Calculated properties

| formula | case | method | remark | result |
|---|---|---|---|---|
| MoO2I2* on Si-precovered Mo(321), 5.4 Si nm⁻² | slab cell with a surface area of 1.11 nm² | optB88-vdW//rev-vdW-DF2 | the same calculation in rev-vdW-DF2 missed its lab check on clean surfaces; it may split as it lands | adsorbate binding energy (negative = attractive) -4.43 eV |
| Al(CH3)3 adsorbed on Al/Ni-terminated NiAl(110) precovered with 3.0 ethylcyclopentadienyl groups per square nanometre | slab cell with a surface area of 1.64 nm² | r2SCAN+rVV10//rev-vdW-DF2 | the same calculation in rev-vdW-DF2 missed its lab check on clean surfaces; it may split as it lands | adsorbate binding energy (negative = attractive) -0.96 eV |
| atomic I adsorbed on Rh(111) precovered with 3.0 PF3 per nm² | 1.01 nm² cell | rev-vdW-DF2 | this method missed its lab check on clean surfaces | adsorbate binding energy (negative = attractive) -3.38 eV; change in adsorption energy relative to the clean surface (positive = weaker binding) 0.02 eV |
| TEGa adsorbed on the pristine Cu(100) surface | undissociated, 0.99 molecules/nm² | rev-vdW-DF2 | the same calculation in r2SCAN+rVV10 missed its lab check; partly dissociated, with a bond stretched by over 18% | electronic adsorption energy ΔE_ads, exothermic negative -1.13 eV |